1. clean Ru(0001) surface, band of the rock of CH3 bonded to N (mixed with the antisymmetric N-C stretch of CH3 bonded to N; the 2nd highest in wavenumber of 4 such; 10 modes per cell) at the reacting site after the step Hf(NMe2)4 → Hf(NMe2)3* + NMe2*, simulation cell of 1.0 nm²: rev-vdW-DF2 (remark: not checked against measurements; the product may have lower forms) surface-normal component of the infrared intensity per cell 2.2 km/mol
2. gas-phase reaction Ga(C₂H₅)(NH₂)₂ + NH₃ → Ga(NH₂)₃ + C₂H₆: CCSD(T)//ωB97X-D3(BJ) ΔH_rxn at 298 K -44.8 kJ mol⁻¹
3. InGaZnO₄ (P2/m), Os_Ga, Ga and Zn ordered in rows, charge 0, spin 3/2, about Cs symmetry, nucleus: O with 1 Ga at 1.84 Å, 1 Os at 1.96 Å and 1 Zn at 2.03 Å, 1.96 Å from the atom with the most spin, mean of 2 alike: HSE06 Np↑ − Np↓ in the atom's PAW sphere 0.099 electrons
4. Be-Sn co-doped h-BN-like GaN (8.33% Be, 8.33% Sn of cation sites), constrained to be planar, cell and ions relaxed to zero stress, single Ga₄₀Be₄Sn₄N₄₈ SQS cell: r²SCAN+rVV10 Ga effective coordination number 3.5, mean bond length around Ga 1.931 Å, Be effective coordination number 3.0, mean bond length around Be 1.742 Å, Sn effective coordination number 4.1, mean bond length around Sn 2.044 Å
5. amorphous In-Ga-Zn-O (In:Ga:Zn = 2:3:1), In atom (bonded to 5 O; 3.59 Å from the defect) at an O vacancy (charge 0; the missing O was bonded to 2 In and 2 Ga; nearest metals In at 1.9 Å, Ga at 1.9 Å, Ga at 2.4 Å, In at 2.4 Å and In at 3.6 Å): LAK on r²SCAN geometries (remark: such values missed their lab check, which had only other elements; a learned potential made the glass) ¹¹⁵In nuclear quadrupole coupling constant (C_Q) 285 MHz
6. hydroxylated α-cristobalite SiO₂(101) (single silanols, 4.9 OH/nm²), band of the bend of OH bonded to Si (mixed with the Si-O stretch of OH bonded to Si; motion of the slab's own bonds; 3 modes per cell) at the reacting site before the step O-H* + Si(nPr)(OMe)3 → O-Si(nPr)(OMe)2* + MeOH, simulation cell of 1.6 nm²: PBEsol (remark: not checked against measurements) surface-normal component of the infrared intensity per cell 29 km/mol
7. InAlP₂ (P4̄m2), Sn_In: r2SCAN number of unpaired electrons in the +1 charge state 0.0, number of unpaired electrons in the 0 charge state 1
8. GaAlAs₂ (P-4m2) at a substitutional Se doping level of 1.4×10²¹/cm³ (6.25% of As positions), ordered-alloy model without spin-orbit coupling, periodic arrangement of neutral dopant atoms, undoped bulk r2SCAN cell dimensions: r2SCAN (remark: the same calculation in HSE06 missed its lab check; the sampled k-points may miss some valleys) shift of the absorption edge to higher energy in the dopant-free host with the same number of extra electrons in jellium 0.495 eV, optical effective mass of the undoped host with the same number of electrons added in a jellium background 0.365 m_e, intraband plasma frequency of the pure host at equal electron doping with a homogeneous neutralizing background 2.27 eV
9. free-standing rutile (P42/mnm) SnO₂(101) slab with 2 cation layers, zero adsorbate coverage: r²SCAN+rVV10 (remark: not checked against measurements; the k-mesh can miss a band edge) average ionization potential of the two surfaces 7.62 eV, electron affinity referenced to the mean vacuum level of the two surfaces 6.15 eV, computed band gap (counting any surface states) 1.46 eV
10. SiH3SiH2 adsorbed on Mo(321) precovered with 6.3 I per nm², 1.11 nm² cell: RPBE//rev-vdW-DF2 (remark: the same calculation in rev-vdW-DF2 missed its lab check on clean surfaces; the layer rearranges into a higher form than its reference, and a lower one may exist; an adsorbate has partly split) reaction energy of formation from gaseous SiH₄ and gaseous H₂ -0.32 eV
11. Co(acac)2 adsorbed on Si-terminated CoSi2(111) precovered with 4.7 I per nm², 1.49 nm² cell, acac: acetylacetonate: RPBE//rev-vdW-DF2 (remark: the same calculation in rev-vdW-DF2 missed its lab check on clean surfaces; it binds differently on the clean surface) change in adsorption energy relative to the clean surface (positive = weaker binding) -0.14 eV
12. In₃AlAs₄ (P4̄3m), Rh_In, alloy with an ordered atomic arrangement: HSE06 (remark: spin-orbit coupling matters here, and is left out; less sure for a partly filled d or f shell; a charge may not be stable) (+2/+1) double donor level above the valence band 0.02 eV, (+2/+1) double donor level below the conduction band 1.02 eV
13. N₂H₄* + Cl* → NH₂NH* + HCl* on Ir(111) (7.8 Cl/nm² precoverage), A = 1.03 nm²: harmonic transition-state theory on rev-vdW-DF2 (remark: this method missed its lab check on clean surfaces' barriers; the layer rearranges into a higher form than its reference, and a lower one may exist; the barrier may be too high, as the path starts above the reactants' lowest state; the search may have missed a lower arrangement of the layer) log10(kf/s⁻¹) at 200 °C, per site at unit coverages 3.6, log10(kf/s⁻¹) at 300 °C, per site at unit coverages 5.4, log10(kf/s⁻¹) at 400 °C, per site at unit coverages 6.6
14. interstitial Ni in amorphous ZrO₂, electron chemical potential at midgap: HSE06 on r²SCAN geometries (remark: not checked against measurements; a learned potential made the glass) stable charge state q 2 e
15. gaseous Ga(iPr)2, name: diisopropylgallium: G0W0@ωB97X-D3(BJ)//ωB97X-D3(BJ) (remark: not checked against measurements) BE of occupied level 13 (levels counted from the highest, degeneracies grouped) 18.9 eV, BE of occupied level 14 (levels counted from the highest, degeneracies grouped) 22.2 eV, BE of occupied level 15 (levels counted from the highest, degeneracies grouped) 24.5 eV, BE of occupied level 16 (levels counted from the highest, degeneracies grouped) 24.8 eV, BE of occupied level 17 (levels counted from the highest, degeneracies grouped) 25.1 eV, BE of occupied level 18 (levels counted from the highest, degeneracies grouped) 25.2 eV
16. Ti(CH3CH(CH3)O)4 adsorbed on Si-terminated C54-TiSi2(111) precovered with 4.4 I per nm², 1.82 nm² cell: r²SCAN+rVV10//rev-vdW-DF2 (remark: the same calculation in rev-vdW-DF2 missed its lab check on clean surfaces) adsorbate binding energy (negative = attractive) -0.83 eV
17. dissociation of adsorbed SiClI₂ into adsorbed SiI₂ and Cl on Ni/Si-terminated NiSi(010) (b < a < c setting): optB88-vdW//rev-vdW-DF2 (remark: not checked against measurements) ΔE_rxn (species adsorbed separately) -0.75 eV
18. Si(100)-(2×1):F with one F on each dimer atom, etch step F(g) → F (on the site's own Si), with the surface's Ge-Si (the named bond) parted (the first reaction of F• near the Si-Ge back bond of (*Ge)2(*SiF)SiF; Ge in place of two of the site's Si neighbours), cell area 1.18 nm²: r²SCAN+rVV10 (remark: this method missed its lab check on barriers; a barrierless path may exist; a lower path may exist; another bond may react more easily; semilocal DFT tends to lower or remove radicals' barriers; the etchant has already bound at the start; the path was followed in a higher electronic state; the saddle may be that of another motion) activation energy referenced to the starting configuration of the path 0.17 eV, transition-state energy vs. reactants at infinite separation -2.52 eV
19. AlF* on Rh(100), A = 1.16 nm²: r²SCAN+rVV10//rev-vdW-DF2 (remark: not checked against measurements) ΔE_ads per adsorbate (mean, 12.0 nm^-2, negative = exothermic) -4.42 eV, ΔE_ads per adsorbate (mean, 13.8 nm^-2, negative = exothermic) -4.30 eV
20. amorphous In-Ga-O with In:Ga = 2:1, O atom (bonded to 4 In; 2.69 Å from the defect) at interstitial H (charge -1; as a hydroxyl; nearest metals In at 2.5 Å, In at 2.7 Å, In at 2.7 Å, In at 2.7 Å and In at 2.8 Å): r2SCAN (remark: not checked against measurements; a learned potential made the glass; metals trap two of the electrons, and in HSE06 such forms are almost never as stable as charge +1; includes a lasting rearrangement of the glass; without the cell's charged background, about 0.2 eV higher per unit of positive charge; with the core hole its sign may differ) O 1s binding energy shift in the initial-state approximation, relative to the O mean in the pristine film -0.51 eV, O 1s binding energy shift in the initial-state approximation, relative to the same atom without the defect -0.37 eV
21. α-Al2O3 (R-3c), In on Al's site, net spin 0 μB at charge 0 and 1 μB at charge -1: r2SCAN (remark: one charge is never the lowest (negative U); from an extrapolated curve; such values missed their lab check) reorganisation energy λ for q = -1, starting at the q = 0 equilibrium geometry 1.38 eV, Huang-Rhys parameter for charge state -1, from the relaxed geometry of charge state 0 31
22. amorphous HfO₂ bearing 6.7 OH groups per square nanometer, C atom (in C9H17N2Zr; bonded to H, 2 C and Zr; one of 5 alike) of the adsorbed product of the step O-H* + ZrCp(NMe2)3 → O-Zr(C5H5)(NMe2)2* + HNMe2, surface concentration Γ = 0.84 nm⁻²: HSE06 ΔSCF on r²SCAN+rVV10 geometries (remark: not checked against measurements; one small patch, and a learned potential made the glass; the product may have lower forms) ΔEB(C 1s) relative to C(H, 2 C, Zr) in gaseous ZrCp(NMe2)3 -0.91 eV
23. Sb-doped InGaZnO₄ (R3m, 11.1% of Zn sites substituted, 1.4×10²¹ cm⁻³), Ga and Zn on separate crystal planes, periodically arranged neutral dopants, cell fixed to the undoped r2SCAN one, site point group m, spin-orbit interaction omitted: LAK on r²SCAN geometries (remark: not checked against measurements; another form is close in energy, and other methods may prefer it) change in VBM energy due to doping, with the host atom cores as reference -0.160 eV, retained spectral weight at the valence band maximum (VBM) 78 %, Sb contribution to the valence band maximum 0.3 %, change in CBM energy due to doping, with the host atom cores as reference 0.551 eV, CBM spectral weight 57 %, fraction of the conduction band edge state on antimony 14 %
24. rhombohedral Bi₂Se₃, N_Se, 6c Wyckoff site, 3 Bi neighbors, mean distance 2.85 Å: r²SCAN+rVV10 with HSE06 band edges (remark: this method missed its lab check) highest stable charge state 0.00 e, lowest thermodynamically stable charge state -1 e